First-principles data

Q: What does transition-state theory with Eckart tunneling on ωB97M-V//ωB97X-D3(BJ) give for Nb(CH3)3Cl2 + CH3 → Nb(CH2)(CH3)2Cl2 + CH4 (abstraction, gas phase) (remark: not checked against measurements)?
A: The log10 of the fraction of collisions leading to reaction at 100 °C (high-pressure limit) is -8.1, the log10 of the fraction of collisions leading to reaction at 200 °C (high-pressure limit) is -7.2, the log10 of the fraction of collisions leading to reaction at 300 °C (high-pressure limit) is -6.6 and the log10 of the fraction of collisions leading to reaction at 400 °C (high-pressure limit) is -6.1.

Task: estimate the transition-state theory with Eckart tunneling on ωB97M-V//ωB97X-D3(BJ) result for the reaction of BH2Br with H2 to form BH3 and HBr in the gas phase (remark: this method missed its lab check on rates).
Answer: log10 of the fraction of collisions leading to reaction at 100 °C (high-pressure limit) -16.3, log10 of the fraction of collisions leading to reaction at 200 °C (high-pressure limit) -13.5, log10 of the fraction of collisions leading to reaction at 300 °C (high-pressure limit) -11.7 and log10 of the fraction of collisions leading to reaction at 400 °C (high-pressure limit) -10.4

Q: What does transition-state theory with Eckart tunneling on ωB97M-V//ωB97X-D3(BJ) give for the gas-phase protolysis Pt(MeCp)(CH3)3 + (CH3)2NNH2 → Pt(CH3N(CH3)NH)(MeCp)(CH3)2 + CH4 (remark: this method missed its lab check on rates)?
A: The log10 of the fraction of collisions leading to reaction at 100 °C (high-pressure limit) is -33.6, the log10 of the fraction of collisions leading to reaction at 200 °C (high-pressure limit) is -28.2, the log10 of the fraction of collisions leading to reaction at 300 °C (high-pressure limit) is -24.5 and the log10 of the fraction of collisions leading to reaction at 400 °C (high-pressure limit) is -21.9.

Task: estimate the transition-state theory with Eckart tunneling on ωB97M-V//ωB97X-D3(BJ) result for the gas-phase reaction MoH2Cp2 + SiF(OSiH3)3 → MoH2CpF + Si(OSiH3)3(cyclo[CHCHCHCHCH]) (second reactant: a molecular model of a fluoride; surface modeled: silica) (remark: not checked against measurements).
Answer: log10 of the fraction of collisions leading to reaction at 100 °C (high-pressure limit) -36.3, log10 of the fraction of collisions leading to reaction at 200 °C (high-pressure limit) -30.2, log10 of the fraction of collisions leading to reaction at 300 °C (high-pressure limit) -26.3 and log10 of the fraction of collisions leading to reaction at 400 °C (high-pressure limit) -23.4

Task: estimate the transition-state theory with Eckart tunneling on ωB97M-V//ωB97X-D3(BJ) result for the gas-phase ligand exchange Ir(Me-amd)(CO)2 + Si2H6 → IrH(CO)2 + CH3NC(CH3)N(CH3)SiH2SiH3 (Me-amd: N,N'-dimethylacetamidinate) (remark: not checked against measurements).
Answer: log10 of the fraction of collisions leading to reaction at 100 °C (high-pressure limit) -15.1, log10 of the fraction of collisions leading to reaction at 200 °C (high-pressure limit) -11.7, log10 of the fraction of collisions leading to reaction at 300 °C (high-pressure limit) -10.5 and log10 of the fraction of collisions leading to reaction at 400 °C (high-pressure limit) -9.8

Task: estimate the transition-state theory with Eckart tunneling on ωB97M-V//ωB97X-D3(BJ) result for the gas-phase ligand exchange Rh(hfac)(CO)2 + SiH(CH3)3 → RhH(CO)2 + Si(CH3)3(OC(CF3)(CHC(CF3)(O))) (hfac: hexafluoroacetylacetonate) (remark: not checked against measurements).
Answer: log10 of the fraction of collisions leading to reaction at 100 °C (high-pressure limit) -18.5, log10 of the fraction of collisions leading to reaction at 200 °C (high-pressure limit) -15.9, log10 of the fraction of collisions leading to reaction at 300 °C (high-pressure limit) -14.2 and log10 of the fraction of collisions leading to reaction at 400 °C (high-pressure limit) -13.0

Task: estimate the transition-state theory with Eckart tunneling on ωB97M-V//ωB97X-D3(BJ) result for Ga(C2H5)3 + NH2 → Ga(C2H4)(C2H5)2 + NH3 (abstraction, gas phase) (remark: overstated, as the saddle lies below the reactants).
Answer: log10 of the fraction of collisions leading to reaction at 100 °C (high-pressure limit) 0.0, log10 of the fraction of collisions leading to reaction at 200 °C (high-pressure limit) -0.1, log10 of the fraction of collisions leading to reaction at 300 °C (high-pressure limit) -0.5 and log10 of the fraction of collisions leading to reaction at 400 °C (high-pressure limit) -1.0

Q: What does transition-state theory with Eckart tunneling on ωB97M-V//ωB97X-D3(BJ) give for the reaction of TaCl4F with HF to form TaCl3F2 and HCl in the gas phase (remark: this method missed its lab check on rates; overstated, as the saddle lies below the reactants)?
A: The log10 of the fraction of collisions leading to reaction at 100 °C (high-pressure limit) is -2.9, the log10 of the fraction of collisions leading to reaction at 200 °C (high-pressure limit) is -3.0, the log10 of the fraction of collisions leading to reaction at 300 °C (high-pressure limit) is -3.1 and the log10 of the fraction of collisions leading to reaction at 400 °C (high-pressure limit) is -3.2.

Q: What does transition-state theory with Eckart tunneling on ωB97M-V//ωB97X-D3(BJ) give for the reaction of Al(CH3)2(OH) with H2O to form Al(CH3)(OH)2 and CH4 in the gas phase (remark: this method missed its lab check on rates; overstated, as the saddle lies below the reactants)?
A: The log10 of the fraction of collisions leading to reaction at 100 °C (high-pressure limit) is -3.9, the log10 of the fraction of collisions leading to reaction at 200 °C (high-pressure limit) is -4.0, the log10 of the fraction of collisions leading to reaction at 300 °C (high-pressure limit) is -4.1 and the log10 of the fraction of collisions leading to reaction at 400 °C (high-pressure limit) is -4.1.

Q: What does transition-state theory with Eckart tunneling on ωB97M-V//ωB97X-D3(BJ) give for the gas-phase protolysis Ni(CH2CHCH2)Cp + HBr → Ni(CH2CHCH2)Br + CpH (remark: this method missed its lab check on rates)?
A: The log10 of the fraction of collisions leading to reaction at 100 °C (high-pressure limit) is -11.8, the log10 of the fraction of collisions leading to reaction at 200 °C (high-pressure limit) is -10.3, the log10 of the fraction of collisions leading to reaction at 300 °C (high-pressure limit) is -9.2 and the log10 of the fraction of collisions leading to reaction at 400 °C (high-pressure limit) is -8.4.

Task: estimate the transition-state theory with Eckart tunneling on ωB97M-V//ωB97X-D3(BJ) result for the vapor-phase conversion of ZrH2F2 and SiH4 into ZrH3F and SiH3F by exchange of ligands (remark: not checked against measurements).
Answer: log10 of the fraction of collisions leading to reaction at 100 °C (high-pressure limit) -18.4, log10 of the fraction of collisions leading to reaction at 200 °C (high-pressure limit) -15.4, log10 of the fraction of collisions leading to reaction at 300 °C (high-pressure limit) -13.4 and log10 of the fraction of collisions leading to reaction at 400 °C (high-pressure limit) -12.0

Task: estimate the transition-state theory with Eckart tunneling on ωB97M-V//ωB97X-D3(BJ) result for the reaction of SiF2(OH)2 with H2O to form SiF(OH)3 and HF in the gas phase (remark: this method missed its lab check on rates).
Answer: log10 of the fraction of collisions leading to reaction at 100 °C (high-pressure limit) -17.8, log10 of the fraction of collisions leading to reaction at 200 °C (high-pressure limit) -15.2, log10 of the fraction of collisions leading to reaction at 300 °C (high-pressure limit) -13.5 and log10 of the fraction of collisions leading to reaction at 400 °C (high-pressure limit) -12.3

Task: estimate the transition-state theory with Eckart tunneling on ωB97M-V//ωB97X-D3(BJ) result for the gas-phase ligand transfer SiH2Cl2 + Si(CH3)3N(CH3)2 → SiHCl2N(CH3)2 + SiH(CH3)3 (remark: not checked against measurements; part of the path wasn't followed, so the barrier may be higher).
Answer: log10 of the fraction of collisions leading to reaction at 100 °C (high-pressure limit) -20.5, log10 of the fraction of collisions leading to reaction at 200 °C (high-pressure limit) -17.7, log10 of the fraction of collisions leading to reaction at 300 °C (high-pressure limit) -15.8 and log10 of the fraction of collisions leading to reaction at 400 °C (high-pressure limit) -14.5

Task: estimate the transition-state theory with Eckart tunneling on ωB97M-V//ωB97X-D3(BJ) result for the gas-phase ligand exchange RhCl3 + Si(CH3)3(N(CH3)2) → Rh(N(CH3)2)Cl2 + SiCl(CH3)3 (remark: not checked against measurements; in ωB97M-V at 300 °C it's limited by collisions, so only an upper bound; a ground state's spin is unsure; needs a change of spin, so may be far slower; overstated, as the saddle lies below the reactants).
Answer: base-10 logarithm of the high-pressure-limit probability of reaction per collision on the singlet potential energy surface at 100 °C 0.0, base-10 logarithm of the high-pressure-limit probability of reaction per collision on the singlet potential energy surface at 200 °C 0.0, base-10 logarithm of the high-pressure-limit probability of reaction per collision on the singlet potential energy surface at 300 °C -0.1 and base-10 logarithm of the high-pressure-limit probability of reaction per collision on the singlet potential energy surface at 400 °C -0.7

Task: estimate the transition-state theory with Eckart tunneling on ωB97M-V//ωB97X-D3(BJ) result for the reaction of Mo(NH2)2Cl3 with NH3 to form Mo(NH2)3Cl2 and HCl in the gas phase (remark: this method missed its lab check on rates).
Answer: log10 of the fraction of collisions leading to reaction at 100 °C (high-pressure limit) -5.5, log10 of the fraction of collisions leading to reaction at 200 °C (high-pressure limit) -5.3, log10 of the fraction of collisions leading to reaction at 300 °C (high-pressure limit) -5.2 and log10 of the fraction of collisions leading to reaction at 400 °C (high-pressure limit) -5.1

Task: estimate the transition-state theory with Eckart tunneling on ωB97M-V//ωB97X-D3(BJ) result for the oxidative addition of N2H4 to Pt(CH3)2(cod) in the gas phase, giving Pt(CH3)2(NH2)2(cod) (cod: 1,5-cyclooctadiene) (remark: this method missed its lab check on rates; spin-contaminated; may be far slower at low pressure).
Answer: log10 of the fraction of collisions leading to reaction at 100 °C (high-pressure limit) -43.0, log10 of the fraction of collisions leading to reaction at 200 °C (high-pressure limit) -35.0, log10 of the fraction of collisions leading to reaction at 300 °C (high-pressure limit) -29.7 and log10 of the fraction of collisions leading to reaction at 400 °C (high-pressure limit) -25.9

Task: estimate the transition-state theory with Eckart tunneling on ωB97M-V//ωB97X-D3(BJ) result for the reaction of Ta(OH)Cl4 with H2O to form Ta(OH)2Cl3 and HCl in the gas phase (remark: this method missed its lab check on rates).
Answer: log10 of the fraction of collisions leading to reaction at 100 °C (high-pressure limit) -4.9, log10 of the fraction of collisions leading to reaction at 200 °C (high-pressure limit) -4.8, log10 of the fraction of collisions leading to reaction at 300 °C (high-pressure limit) -4.7 and log10 of the fraction of collisions leading to reaction at 400 °C (high-pressure limit) -4.6

Q: What does transition-state theory with Eckart tunneling on ωB97M-V//ωB97X-D3(BJ) give for the reaction of In(CH3)Cl2 with HCl to form InCl3 and CH4 in the gas phase (remark: this method missed its lab check on rates)?
A: The log10 of the fraction of collisions leading to reaction at 100 °C (high-pressure limit) is -12.1, the log10 of the fraction of collisions leading to reaction at 200 °C (high-pressure limit) is -10.5, the log10 of the fraction of collisions leading to reaction at 300 °C (high-pressure limit) is -9.4 and the log10 of the fraction of collisions leading to reaction at 400 °C (high-pressure limit) is -8.6.

Task: estimate the transition-state theory with Eckart tunneling on ωB97M-V//ωB97X-D3(BJ) result for the gas-phase reaction Ru(cyclo[CHCHCHCHN])(EtCp) + SiH(OSiH3)3 → RuH(cyclo[CHCHCHCHN]) + Si(OSiH3)3(cyclo[C(CH2CH3)CHCHCHCH]) (second reactant: a molecular model of a hydride; surface modeled: silica) (remark: not checked against measurements; in ωB97M-V at 300 °C it's limited by the products' separation, so only an upper bound).
Answer: log10 of the fraction of collisions leading to reaction at 100 °C (high-pressure limit) -45.6, log10 of the fraction of collisions leading to reaction at 200 °C (high-pressure limit) -35.8, log10 of the fraction of collisions leading to reaction at 300 °C (high-pressure limit) -29.4 and log10 of the fraction of collisions leading to reaction at 400 °C (high-pressure limit) -25.1

Q: What does transition-state theory with Eckart tunneling on ωB97M-V//ωB97X-D3(BJ) give for the gas-phase abstraction Ru(η4-C4H6)(η6-C6H5Et) + F → Ru(cyclo[C(CHCH3)CHCHCHCHCH])(CH2CHCHCH2) + HF (PhEt: ethylbenzene) (remark: not checked against measurements; in ωB97M-V at 300 °C it's limited by collisions, so only an upper bound; overstated, as the saddle lies below the reactants)?
A: The log10 of the fraction of collisions leading to reaction at 100 °C (high-pressure limit) is 0.0, the log10 of the fraction of collisions leading to reaction at 200 °C (high-pressure limit) is 0.0, the log10 of the fraction of collisions leading to reaction at 300 °C (high-pressure limit) is 0.0 and the log10 of the fraction of collisions leading to reaction at 400 °C (high-pressure limit) is 0.0.

Task: estimate the transition-state theory with Eckart tunneling on ωB97M-V//ωB97X-D3(BJ) result for the gas-phase protolysis ScCp2Cl + HCOOH → Sc(HCOO)CpCl + CpH (remark: this method missed its lab check on rates; overstated, as the saddle lies below the reactants).
Answer: log10 of the fraction of collisions leading to reaction at 100 °C (high-pressure limit) -5.0, log10 of the fraction of collisions leading to reaction at 200 °C (high-pressure limit) -5.3, log10 of the fraction of collisions leading to reaction at 300 °C (high-pressure limit) -5.4 and log10 of the fraction of collisions leading to reaction at 400 °C (high-pressure limit) -5.5

Task: estimate the transition-state theory with Eckart tunneling on ωB97M-V//ωB97X-D3(BJ) result for the gas-phase protolysis Pt(CH3)3Cp + HI → Pt(CH3)3I + CpH (remark: this method missed its lab check on rates).
Answer: log10 of the fraction of collisions leading to reaction at 100 °C (high-pressure limit) -16.3, log10 of the fraction of collisions leading to reaction at 200 °C (high-pressure limit) -13.8, log10 of the fraction of collisions leading to reaction at 300 °C (high-pressure limit) -12.2 and log10 of the fraction of collisions leading to reaction at 400 °C (high-pressure limit) -11.1

Q: What does transition-state theory with Eckart tunneling on ωB97M-V//ωB97X-D3(BJ) give for the gas-phase abstraction RuH2(PF3)4 + CH3 → RuH(PF3)4 + CH4 (remark: not checked against measurements; overstated, as the saddle lies below the reactants)?
A: The log10 of the fraction of collisions leading to reaction at 100 °C (high-pressure limit) is -4.0, the log10 of the fraction of collisions leading to reaction at 200 °C (high-pressure limit) is -4.0, the log10 of the fraction of collisions leading to reaction at 300 °C (high-pressure limit) is -3.9 and the log10 of the fraction of collisions leading to reaction at 400 °C (high-pressure limit) is -3.9.

Q: What does transition-state theory with Eckart tunneling on ωB97M-V//ωB97X-D3(BJ) give for the reaction of SiH(CH3)(OH)2 with H2O to form SiH(OH)3 and CH4 in the gas phase (remark: this method missed its lab check on rates)?
A: The log10 of the fraction of collisions leading to reaction at 100 °C (high-pressure limit) is -26.6, the log10 of the fraction of collisions leading to reaction at 200 °C (high-pressure limit) is -22.3, the log10 of the fraction of collisions leading to reaction at 300 °C (high-pressure limit) is -19.4 and the log10 of the fraction of collisions leading to reaction at 400 °C (high-pressure limit) is -17.4.

Q: What does transition-state theory with Eckart tunneling on ωB97M-V//ωB97X-D3(BJ) give for the O-atom transfer RuH2(PF3)3(g) + N2O(g) → RuH2(O)(PF3)3(g) + N2(g) (remark: this method missed its lab check on rates; needs a change of spin, so may be far slower; a far lower saddle may exist)?
A: The base-10 logarithm of the high-pressure-limit probability of reaction per collision on the singlet potential energy surface at 100 °C is -20.0, the base-10 logarithm of the high-pressure-limit probability of reaction per collision on the singlet potential energy surface at 200 °C is -16.6, the base-10 logarithm of the high-pressure-limit probability of reaction per collision on the singlet potential energy surface at 300 °C is -14.3 and the base-10 logarithm of the high-pressure-limit probability of reaction per collision on the singlet potential energy surface at 400 °C is -12.7.

Task: estimate the transition-state theory with Eckart tunneling on ωB97M-V//ωB97X-D3(BJ) (ωB97X-V for some structures) result for the abstraction CoH(PF3)4(g) + Cl(g) → Co(PF3)4(g) + HCl(g) (remark: not checked against measurements; in ωB97M-V at 300 °C it's limited by collisions, so only an upper bound; overstated, as the saddle lies below the reactants).
Answer: log10 of the fraction of collisions leading to reaction at 100 °C (high-pressure limit) 0.0, log10 of the fraction of collisions leading to reaction at 200 °C (high-pressure limit) 0.0, log10 of the fraction of collisions leading to reaction at 300 °C (high-pressure limit) 0.0 and log10 of the fraction of collisions leading to reaction at 400 °C (high-pressure limit) 0.0